Simulation summary

With r2SCAN, we obtain for KVTeO<sub>5</sub> [P2<sub>1</sub>/c] an elastic constant (C11) of 65.6 GPa, an elastic constant (C12) of 23.6 GPa, an elastic constant (C13) of 35.1 GPa, an elastic constant (C22) of 44.6 GPa, an elastic constant (C23) of 10.7 GPa and an elastic constant (C33) of 89.2 GPa.

With r2SCAN, we obtain for the Pd-In-Sn compound Pd<sub>12</sub>InSn<sub>3</sub> [P4/mmm] an interband ε2 (0.5 eV) of 37, an interband ε2 (0.75 eV) of 29, an interband ε2 (1 eV) of 32, an interband ε2 (1.25 eV) of 46, an interband ε2 (1.5 eV) of 51 and an interband ε2 (2 eV) of 30.

With r2SCAN+U, we obtain for Cu<sub>3</sub>WO<sub>6</sub> (copper tungsten oxide) [Pa-3] a Neel temperature of 22 K, a mean field temperature of 70 K, a Curie Weiss temperature of -65 K, a magnon bandwidth of 39 meV and a fastest magnon speed of 5.3 km/s.

Calculations on SrMnZrN<sub>3</sub> (strontium manganese zirconium nitride) [P2<sub>1</sub>/m] with r2SCAN yield an electron mass (at 11° from [101]) of 0.66 m_e, an electron mass (at 17° from [10−1]) of 1.7 m_e and an electron mass (along b) of 3.2 m_e.

With r2SCAN+U, we obtain for Pu<sub>3</sub>HfO<sub>7</sub> (plutonium hafnium oxide) [Cmcm] a field gradient Vzz (Hf) of 29.6 ×10²¹ V/m², a field gradient's asymmetry (Hf) of 0.11, a quadrupole coupling size (Hf) of 2414 MHz and a highest NQR line (Hf) of 517 MHz.

With r2SCAN, we obtain for the La-Ir-Ga compound La<sub>3</sub>Ir<sub>2</sub>Ga<sub>9</sub> [Immm] a mean Bader charge (La) of 1.42 e, a mean Bader charge (Ir) of -1.32 e and a mean Bader charge (Ga) of -0.18 e.

With r2SCAN, we obtain for the Sc-Pd-Pt-Ga compound Sc<sub>2</sub>PdPtGa<sub>4</sub> [Amm2] an absorption of a small sphere in water (400 to 700 nm) of 16 μm²/μm³ and an absorption of a small sphere in water (700 to 1350 nm) of 5.5 μm²/μm³.

Calculations on Hf2Pd4Au3 [C2/m] with r2SCAN yield a colour CIELAB (L*) of 76, a colour CIELAB (a*) of 0.00, a colour CIELAB (b*) of -2 and a colour CIELAB (C*) of 2.